| crystal | symmetry | system | theory | result |
|---|---|---|---|---|
| Ca2AlWO6 | P21/c | - | r2SCAN+U | valence band effective density of states Nv at room temperature 3.4e+20 per cm³; energy separation to the next valence band of the same spin 0.00 eV; energy offset to the valence-band maximum of the other spin channel 2.36 eV |
| triclinic AgScCr2O8·2H2O | P-1 | - | r2SCAN | C11 112 GPa; C12 27.9 GPa; C13 47.7 GPa; C22 62.5 GPa; C23 43.8 GPa; C33 110 GPa |
| hexagonal InTaSe2 | P-6m2 | - | r2SCAN | density of states at the Fermi energy 0.36 per eV per atom |
| orthorhombic SrSnSe3 | Pnma | - | r2SCAN+rVV10 shifted to the HSE06 gap | static index of refraction (electronic only) 3.19; ε∞ 10.1; real part of the complex refractive index at 589 nm 3.63; optical birefringence (λ → ∞) 0.329; Δn(589 nm) 0.471; direct-transition absorption onset at α = 1 × 10⁴ cm⁻¹ 1.21 eV |
| hexagonal La6FeTe2 | P-62m | - | r2SCAN+rVV10 | density of states at the Fermi energy 0.90 per eV per atom |
| rhombohedral Mg3Ni2 | R-3 | - | r2SCAN | reflectance dip wavelength 510 nm; reflectivity at the dip wavelength 53 % |
| Sc3Pt3Zn | Cmcm | - | r2SCAN | interband contribution to ε2 at 3 eV 10; interband contribution to ε2 at 5 eV 9.2 |
| monoclinic Ca2PtSi2 | C2/m | - | r2SCAN | CIE 1976 lightness 69; CIE a* 3; CIE b* -3; CIELAB chroma 4 |
| Sc2IrPdAl4 | Amm2 | 193Ir Mössbauer spectrum | r2SCAN | Ir isomer shift relative to Ir metal 1.10 mm/s |
| ScZrAl | P4/nmm | - | r2SCAN | volume 21.0 Å³ per atom |
| wurtz-stannite Li2CdSnS4 | - | - | r2SCAN shifted to the HSE06 gap | index of refraction along a at a wavelength of 589 nm 2.27; b-axis refractive index at 589 nm 2.26; nc(589 nm) 2.28 |
| orthorhombic Na2SrVO(PO4)2 | Pnma | - | r2SCAN+U | mh* (∥ b) 11 m₀; hole effective mass along the a axis 19 m₀ |